Tl2TeBr6 (P4/mnc) was studied in DFT (PBE), where its D_calc equals 5.18 g/cm^3, its formation energy with respect to competing phases equals 13 meV atom⁻¹ and its E_coh equals 2.26 eV/atom.
Li5MnO4 (C2/m) was studied in DFT (PBE), where its D_calc equals 2.57 g/cm^3, its formation energy with respect to competing phases equals 12 meV atom⁻¹ and its E_coh equals 4.30 eV/atom.
orthorhombic perovskite copper selenite was studied in DFT (r2SCAN), where its D_calc equals 5.37 g/cm^3, its formation energy with respect to competing phases equals 16 meV atom⁻¹ and its E_coh equals 3.76 eV/atom.
Within DFT (r2SCAN), Cr2S2Br (Pnma) is found to have a D_calc of 4.10 g/cm^3, an E_coh of 3.80 eV/atom and a density of states at the Fermi level of 0.104 per eV per atom.
Within r2SCAN+D4, LiAuI4 (P2_1/m) is found to have a D_calc of 5.53 g/cm^3 and a formation energy with respect to competing phases of 162 meV atom⁻¹.
BeSiN2 (Cm) was studied in DFT (r2SCAN), where its D_calc equals 3.23 g/cm^3, its formation energy with respect to competing phases equals 41 meV atom⁻¹ and its E_coh equals 5.87 eV/atom. Experimentally, BeSiN2 (wurtzite, P63mc) has a density of 3.24 g/cm³ (X-ray density).
RbPtBi (P2_1/m) (spin-restricted) was studied in DFT (r2SCAN), where its D_calc equals 8.05 g/cm^3, its E_coh equals 3.27 eV/atom and its density of states at the Fermi level equals 0.49 per eV per atom.
Within DFT (PBE), V3Pt (Fm-3m) is found to have a D_calc of 10.41 g/cm^3, an E_coh of 5.69 eV/atom and a density of states at the Fermi level of 1.36 per eV per atom.